First-principles data

At the r2SCAN+rVV10 level, Cl10H30N10ReRu2 [C2/m] shows a mean atomic volume of 10.9 Å³/atom.
According to DFT (r2SCAN), Sc2CoNi [Fm-3m] has a shear modulus of 64.7 GPa, a Young modulus of 161 GPa, a Poisson ratio (ν) of 0.25, a crystal density of 5.47 g/cm^3, a hydrostatic bulk modulus of 106 GPa and a universal anisotropy index (5G_V/GR + KV/KR − 6) of 0.00.
According to DFT (r2SCAN), the indium protactinium tantalum oxide In2PaTaO8 [Cmmm] has an average Bader charge of In of 2.03 e, an average Bader charge of Pa of 2.99 e, an average Bader charge of Ta of 3.04 e and an average Bader charge of O of -1.26 e.
At the hybrid DFT (HSE06) level, HNaO8P2Zn2 [P-1] shows a calculated Eg^dir of 6.18 eV and a calculated Eg (with SOC) of 6.06 eV.
At the r2SCAN+rVV10 level, AgBr3ClCs2 [Amm2] shows a zz component of the Cs electric-field-gradient tensor in its principal axis system of -2.53 ×10²¹ V/m², an asymmetry parameter of the electric field gradient at Cs of 0.82, an absolute value of the nuclear quadrupole coupling constant of cesium of 0.210 MHz, a highest zero-field quadrupole resonance frequency of the Cs nuclei of 0.042 MHz, a zz component of the Ag electric-field-gradient tensor in its principal axis system of 6.10 ×10²¹ V/m² and an asymmetry parameter of the electric field gradient at Ag of 0.13.
At the r2SCAN+U level, the potassium cerium niobium oxide KCe2NbO6 [C2/m] shows an absolute value of the nuclear quadrupole coupling constant of niobium of 67.7 MHz and a highest zero-field quadrupole resonance frequency of the Nb nuclei of 11.3 MHz.
At the r2SCAN+rVV10 level, the rubidium sodium uranium sulfide Rb2NaUS4 [P2/m] shows a ΔE_hull of 16 meV per atom, an atomisation energy per atom of 4.22 eV atom⁻¹, a crystal density of 4.25 g/cm^3 and a DFT+SOC formation energy of -1.591 eV atom⁻¹.
At the DFT (r2SCAN) level, the Hf-V-Mo compound HfVMo [Imma] shows a Re εr at 633 nm wavelength of 2.1 and an imaginary part of the dielectric constant at a wavelength of 633 nm of 37.